{"formula": "Pd₇BiTe₂(100) surface", "sg": "#139", "case": "8.7 Å thick", "xc": "DFT-PBEsol", "calculated energy band gap [eV]": 0.00}
{"formula": "Zr2V3Pt", "sg": "P63/mmc", "case": "(10-10) surface, 8.8 Å film", "xc": "DFT-r2SCAN", "electron work function [eV]": 3.62}
{"formula": "NdN", "sg": "#225", "xc": "DFT-PBEsol", "total magnetic moment per atom [Bohr magnetons per atom]": 1.48, "lab value": "saturation moment per atom = 1.55 μB (NaCl type, 0 K)"}
{"formula": "B₄CO₄", "sg": "#82", "xc": "DFT-PBEsol", "volume [Å³/atom]": 6.7}